Simulation summary

hydroxylated monoclinic ZrO2(-111), with 4.5 bridging OH per nm², band of the bend of OH bonded to Hf and Zr (mixed with the bend of OH bonded to Hf and two Zr; the highest in wavenumber of 3 such; one mode per cell) at the reacting site after the step O-HfCl3* + H2O → O-HfCl2(OH)* + HCl (earlier: HfCl4 binds at O-H and loses Cl as HCl), 1.3 nm² cell by DFT (PBEsol) (remark: not checked against measurements; the product may have lower forms) -> IR intensity per cell with the field normal to the surface 0.4 km/mol
pristine TiN(100), band of the N-Si stretch of Si bonded to three C and N (mixed with the Ti-N stretch of N bonded to Si and five Ti; motion of the slab's own bonds; one mode per cell) at the reacting site after the step SiMe3Cl → SiMe3* + Cl*, 1.2 nm² supercell by r²SCAN+rVV10 (remark: such values missed their lab check in r2SCAN+rVV10; the product may have lower forms) -> harmonic vibrational wavenumber ν̃ 754 cm^-1
SiH<sub>4</sub>* + Br* → SiH<sub>3</sub>* + HBr* at the Si-terminated (110) facet of Mo<sub>3</sub>Si with 7.4 Br per nm² already preadsorbed, 1.35 nm² surface supercell by optB88-vdW//rev-vdW-DF2 (remark: the same calculation in rev-vdW-DF2 missed its lab check on clean surfaces' barriers; the barrier may be too high, as the path starts above the reactants' lowest state; the layer rearranges into a higher form than its reference, and a lower one may exist; only an estimate, as no saddle converged) -> barrier height from the separately adsorbed reactants 3.59 eV
gaseous C2H3Cl, name: chloroethylene by G0W0@ωB97X-D3(BJ)//ωB97X-D3(BJ) -> BE of occupied level 7 (levels counted from the highest, degeneracies grouped) 19.6 eV
gaseous (CH2SiH2)3, name: 1,3,5-trisilacyclohexane by binary-encounter-Bethe (BEB) theory on G0W0 levels//ωB97X-D3(BJ) (remark: not checked against measurements) -> total ionisation cross section σ<sub>ion</sub> for 12 eV electrons 0.554 Å², total ionisation cross section σ<sub>ion</sub> for 15 eV electrons 3.35 Å², total ionisation cross section σ<sub>ion</sub> for 20 eV electrons 8.70 Å², total ionisation cross section σ<sub>ion</sub> for 30 eV electrons 15.8 Å², total ionisation cross section σ<sub>ion</sub> for 50 eV electrons 20.5 Å², total ionisation cross section σ<sub>ion</sub> for 70 eV electrons 21.0 Å²
ZnInGaO4 [R3m], B on Zn's site, ordered model, charge +1, no free-carrier scattering, 1e20 defects/cm³ by r²SCAN + T-matrix and Boltzmann transport (remark: this method missed its lab check on dopants that give free carriers; the defect's scattering is probably a little low; the real, disordered material conducts heat much less well) -> mean phonon-defect scattering rate at 1 THz (force-constant perturbation only) 0.48 ns⁻¹, mean phonon-defect scattering rate at 1.5 THz (force-constant perturbation only) 4.3 ns⁻¹
transition state of the gas-phase ligand exchange Ru(dmpd)2 + AlCl3 → Ru(dmpd)Cl + Al(dmpd)Cl2, singlet path, step 1 of 2; dmpd: 2,4-dimethylpentadienyl by ωB97X-D3(BJ) -> aluminum–carbon distance for the bond that the reaction forms 2.02 Å, Al-C Mayer bond order (bond formed by the reaction) 0.79
initially clean In<sub>0.5</sub>Ga<sub>0.5</sub>As(110) after adsorption of 4.1 Cl atoms per nm², removal of one surface atom as GaCl3(g), surface unit cell of 1.46 nm² by rev-vdW-DF2//r²SCAN+rVV10 (remark: not checked against measurements; a rebuilt layer, which a real surface needn't reach; an upper bound; the alloy is an ordered stand-in) -> E<sub>removal</sub> (easiest site found, any ligands from the surface) 2.23 eV
zinc-blende GaP [F-43m], Rh on Ga's site, net spin 1 μB at charge +1 and 0 μB at charge 0 by HSE06 + one-dimensional multiphonon theory (remark: the spin is unsure; a lower electronic state was found; the carrier changes its orbital on the way; from an extrapolated curve; such values missed their lab check badly, and real capture can be far faster) -> hole capture cross section by direct multiphonon emission at 300 K for the defect in charge state 0 2.3e-15 cm², hole capture cross section by direct multiphonon emission at 150 K for the defect in charge state 0 9.5e-16 cm², hole capture cross section by direct multiphonon emission at 450 K for the defect in charge state 0 3.1e-15 cm², hole trapping coefficient at 300 K via direct multiphonon emission, trap charge state 0 prior to capture 3.3e-08 cm³/s, activation energy of the hole capture cross section near 300 K for charge state 0 0.03 eV
gaseous TaCl2(NH2), name: amidodichlorotantalum by binary-encounter-Bethe (BEB) theory on G0W0 levels//ωB97X-D3(BJ) (remark: not checked against measurements; a ground state's spin is unsure; spin-contaminated) -> total ionisation cross section σ<sub>ion</sub> for 8 eV electrons 0.212 Å², total ionisation cross section σ<sub>ion</sub> for 10 eV electrons 0.796 Å², total ionisation cross section σ<sub>ion</sub> for 12 eV electrons 1.41 Å², total ionisation cross section σ<sub>ion</sub> for 15 eV electrons 3.54 Å², total ionisation cross section σ<sub>ion</sub> for 20 eV electrons 7.16 Å², total ionisation cross section σ<sub>ion</sub> for 30 eV electrons 11.6 Å²
gas-phase reaction Ti(SiH3)(OMe)3 → Ti(OMe)3 + SiH3 by a collision-limit estimate on r²SCAN-D4//PBE0-D3(BJ) (remark: not checked against measurements) -> log10 of the upper limit to the high-pressure-limit rate constant (s⁻¹) at 200 °C -3.6, log10 of the upper limit to the high-pressure-limit rate constant (s⁻¹) at 300 °C 0.3, log10 of the upper limit to the high-pressure-limit rate constant (s⁻¹) at 400 °C 3.1
amorphous mixed oxide of indium, gallium and zinc in the atomic proportions 2:3:1, O atom (bonded to 1 Ga and 2 Zn; 2.81 Å from the defect) at an O vacancy with one H 2.5 Å away (charge -1; as H on metal; the missing O was bonded to 2 Ga and 1 Zn; the metals nearest to the vacant site are Ga at 1.4 Å, Zn at 1.6 Å, Ga at 2.9 Å, Ga at 3.4 Å and Zn at 3.4 Å) by HSE06 on r²SCAN geometries (remark: such values missed their lab check; a learned potential made the glass; metals trap two of the electrons, and in HSE06 such forms are almost never as stable as charge +1) -> nuclear quadrupole coupling constant C_Q of ¹⁷O 5.49 MHz
amorphous mixed oxide of indium, gallium and zinc in the atomic proportions 1:3:2, Zn atom (bonded to 5 O; 3.36 Å from the defect) at an O vacancy with one H 3.8 Å away (charge -1; as H on metal; the missing O was bonded to 3 Ga; the metals nearest to the vacant site are Ga at 1.4 Å, In at 2.1 Å, Zn at 2.4 Å, Ga at 3.3 Å and Ga at 3.4 Å) by r2SCAN meta-GGA (remark: not checked against measurements; a learned potential made the glass; metals trap two of the electrons, and in HSE06 such forms are almost never as stable as charge +1; without the cell's charged background, about 0.2 eV higher per unit of positive charge; with the core hole its sign may differ) -> ΔE<sub>B</sub>(Zn 1s, initial state) with respect to the pristine-film Zn average -0.47 eV, initial-state chemical shift of the Zn 1s XPS binding energy from the same atom's defect-free value -0.19 eV
porous organosilica glass (SiCOH) with Me/Si = 2/3 (simulation cell: Si<sub>27</sub>C<sub>18</sub>O<sub>45</sub>H<sub>54</sub>), reaction Si-O + H2S → Si-SH + H-O of one molecule with one Si-O bond, average of 3 typical bonds by r²SCAN+rVV10 (remark: this method missed its lab check on reaction energies; the glass is a bond-switching model) -> reaction energy relative to the gas-phase molecule and the pristine glass (negative = exothermic) 0.82 eV
Si(100)-(2×1), with one OH and one H on each dimer, and every OH on the same side of the row, band of the antisymmetric Hf-O stretch of O bonded to Hf and Si (mixed with the Si-O stretch of O bonded to Hf and Si; one mode per cell) at the reacting site after the step O-H* + O-HfCl3* → (O)2HfCl2* + HCl (earlier: HfCl4 binds at O-H and loses Cl as HCl), 1.2 nm² cell by r²SCAN+rVV10 (remark: the product may have lower forms) -> mean length of the bonds involved in the stretch 1.925 Å, interatomic force constant along the bond axis, from the Cartesian Hessian 21.3 eV/Å², relative contribution of the named vibration to the band 67 %
pristine GaN (10-10) facet, surface Ga atom (bonded to 3 N, and to Mo of the adsorbate; level with the adsorbate-free surface's top heavy atom) beside intact adsorbed Mo(CO)6, adsorbed at an areal density of 1.01/nm² by r²SCAN+rVV10 -> shortest Ga–N bond length 1.91 Å, maximum Ga–N bond length 1.96 Å, Ga–Mo(ads) bond length 2.96 Å
O vacancy with added NH near the interface of amorphous La<sub>2</sub>O<sub>3</sub> on amorphous SiO<sub>2</sub>, at a depth of 1.8 Å in amorphous La<sub>2</sub>O<sub>3</sub> from interface 1 by HSE06 hybrid DFT (remark: one site in one model; the defect moves or rebonds away from this site; a lower structure may be missing; not checked against measurements) -> energy of the passivating reaction with atom exchange against N<sub>2</sub> and H<sub>2</sub> molecules (negative when exothermic), Fermi level mid-gap in amorphous La<sub>2</sub>O<sub>3</sub> 0.96 eV, passivation reaction energy using NH<sub>3</sub> as the source and giving off H<sub>2</sub> (negative for exothermic), with E<sub>F</sub> at mid-gap of amorphous La<sub>2</sub>O<sub>3</sub> 2.08 eV
HZO [Pc], sulfur-for-oxygen substitution (S<sub>O</sub>), 2Hf+2Zr-coordinated O site (mean 2.19 Å), net spin polarization 1 μB in the +5 charge state and 0 μB in the +4 charge state, +4 state taken in its metastable configuration by DD-r²SCAN (remark: it has rearranged away from the named sites; one charge is never the lowest (negative U); an unsure charge correction; a lower structure may be missing; the host also self-traps holes; such values missed their lab check) -> vertical photoionisation energy for hole release from charge state +5 3.76 eV
Si<sub>0.5</sub>Ge<sub>0.5</sub>(100)-(2 × 1) with singly H-capped dimer atoms and 4.9 × 10¹⁴ cm⁻² of H replaced by Cl, recoil ejection of Cl from the surface, topmost Cl, bonded to 1 surface Ge atom, initial velocity along the outward normal, 1.22 nm² supercell, T = 0 K by r2SCAN meta-GGA (remark: not checked against measurements) -> rigid dissociation energy for loss of neutral Cl (no atoms relaxed) 3.58 eV
hydroxylated hexagonal La2O3(0001), with 10.0 OH per nm², etch step HCl(g) → Cl (on 2 La) + H (on 1 OH) (HCl splitting its H-Cl bond, starting over La and O), 1.20 nm² supercell by r²SCAN+rVV10 (remark: the surface has many forms, and lower ones may exist; the surface is metastable, as it has a lower form) -> ZPE correction to the reaction energy (separated reactants → product) 0.15 eV
homogeneous gas reaction in which MoBr<sub>4</sub> and SiH<sub>2</sub>I<sub>2</sub> swap ligands to yield MoBr<sub>3</sub>I and SiH<sub>2</sub>BrI by transition-state theory with Eckart tunneling on PBE0-D3(BJ)//ωB97X-D3(BJ) (remark: not checked against measurements) -> log10(k<sub>∞</sub>/cm³ molecule⁻¹ s⁻¹) at 100 °C -23.0, log10(k<sub>∞</sub>/cm³ molecule⁻¹ s⁻¹) at 200 °C -21.3, log10(k<sub>∞</sub>/cm³ molecule⁻¹ s⁻¹) at 300 °C -20.2, log10(k<sub>∞</sub>/cm³ molecule⁻¹ s⁻¹) at 400 °C -19.4
hexafluoroacetylacetone (enol form) adsorbed on clean Ti(0001), molecularly adsorbed at 0.84 per nm² by vdW-DF2 (remark: the same calculation in r2SCAN+rVV10 missed its lab check; at best metastable, as a reacted form is lower in r2SCAN+rVV10) -> E<sub>ad</sub> (negative values indicate attraction to the surface) -4.25 eV
TiSi<sub>2</sub>O<sub>6</sub> in non-crystalline form, one He atom by rev-vdW-DF2 on r²SCAN+rVV10 geometries (remark: not checked against measurements; a learned potential made the glass; in some cells counted from a lower form of the glass) -> dissolution energy at the most favourable site (referenced to the free gas, negative for binding, 5-cell median) -0.05 eV
Si vacancy with 2 added H atoms near the Si<sub>2</sub>N<sub>2</sub>O/Si(001) interface, 3.5 angstroms inside the silicon from interface 1 by HSE06 hybrid DFT (remark: one site in one model; not checked against measurements) -> binding energy of 2 H relative to free atoms (positive = bound), in charge state -2 before and after 6.36 eV
clean Ir(111) surface, band of the scissor of CH2 bonded to two C (2 modes per cell) at the reacting site after the step Ru(EtCp)2 → C14H17Ru* + H* (Ru(EtCp)2 dissociates at a C-H bond of an ethyl's CH3), 1.0 nm² supercell by rev-vdW-DF2 (remark: such values missed their lab check in r2SCAN+rVV10; the product may have lower forms) -> harmonic freq. (intensity-weighted avg.) 1404 cm^-1
the reaction CH2CN* → CHCN* + H* on Al-terminated NiAl(100) by harmonic transition-state theory on rev-vdW-DF2 (remark: this method missed its lab check on barriers) -> lg(k<sub>fwd</sub>/s⁻¹) at 200 °C -1.9, lg(k<sub>fwd</sub>/s⁻¹) at 300 °C 0.9, lg(k<sub>fwd</sub>/s⁻¹) at 400 °C 2.8, 300 °C reverse rate constant per site at unit coverages, log10(k/s⁻¹) 1.4
Mg on Ga's site with added H near the interface of amorphous Al2O3 on β-Ga2O3(-201), 2.2 Å deep, β-Ga<sub>2</sub>O<sub>3</sub> side of interface 1 by HISS (remark: one site in one model; its depth differs with its charge; not checked against measurements) -> passivation reaction energy (negative if exothermic) exchanging atoms with H2 molecules (Fermi level at mid-gap of β-Ga2O3) -1.74 eV
aqueous-phase oxidation of AlCl2(H2O)-AsH2 (a model cluster for AlAs) with H2O2 at the Al-As bond, 3 further explicit waters, etchant at 1 mol/L, multistep oxidation by ωB97M-V/C-PCM//B3LYP-D4 (remark: this method missed its lab check; probably too high, as this functional overestimates saddles with a long O-O bond; includes the metal's uptake of water; the metal may hold too few waters) -> Gibbs energy of the fourth transition state relative to the separated reactants (As-O forms, Al-As breaks and O-O breaks, 25 °C) 22.3 kJ/mol
cubic BAs [F-43m], Mn on B's site by r²SCAN with HSE06 band edges (remark: this method missed its lab check on levels) -> zero-phonon energy for hole capture at a centre of charge -1 0.96 eV, reorganization energy for hole capture by the q = -1 defect 0.10 eV, mean phonon energy ħω for hole capture at q = -1 67 meV, lower bound on the electron–phonon coupling strength (Huang–Rhys S) for hole capture at defect charge -1 1.5, classical NMP hole-capture barrier (initial charge state -1) 1.85 eV, luminescence band width at 300 K for capture of a hole by the defect with charge -1 0.21 eV
amorphous indium germanium oxide (In:Ge = 5:1 in atomic ratio) with interstitial hydrogen, averaged over sites by r2SCAN meta-GGA (remark: a learned potential made the glass; not checked against measurements; some of its traps are shallow in r2SCAN, and may ionise in a larger cell) -> energy change from the hydride to a hydroxyl with two neighboring trapped electrons at charge -1 -0.68 eV
CH<sub>2</sub> adsorbed on Mo(110) already carrying 2.7 CH<sub>2</sub>CHCH<sub>2</sub> adsorbates per square nanometre, 1.12 nm² surface supercell by rev-vdW-DF2 -> adsorbate net charge from Bader charge analysis -0.83 e, adsorbate-induced work function change -0.08 eV, upper end of the adsorbate's harmonic vibrational spectrum 2950 cm^-1
(101) face of alpha-cristobalite SiO<sub>2</sub> with 2.4 O-bound trimethylsilyl groups and 2.4 OH groups per square nanometre, C atom (in C5H10O2; bonded to 3 H and C; one of 3 alike) of reacted tBuCOOH (turned into C6H13O2 (with CH3 from the slab, on Si)), adsorbed at an areal density of 0.61/nm² by r²SCAN ΔSCF on r²SCAN+rVV10 geometries (remark: not checked against measurements; one of several forms of this termination; other products may be lower) -> core-level C 1s binding-energy shift (relative to C bonded to 3 H and C in gaseous tBuCOOH, a mean over 3 such atoms) -0.75 eV, initial-state part of the C 1s shift (relative to C bonded to 3 H and C in gaseous tBuCOOH, a mean over 3 such atoms) -0.05 eV, final-state (screening) part of the C 1s shift (relative to C bonded to 3 H and C in gaseous tBuCOOH, a mean over 3 such atoms) -0.70 eV